Simulation summary

Q: What does r²SCAN+rVV10 give for Ca3In2As4 in Pnnm, no. 58?
A: The m_h* along a is 0.13 mₑ, the hole effective mass along [010] is 0.61 mₑ and the m_h* along c is 0.73 mₑ.

Task: estimate the r²SCAN+U+rVV10 result for KCrVCl6 in P-31c.
Answer: in-plane (ab) hole effective mass 50 mₑ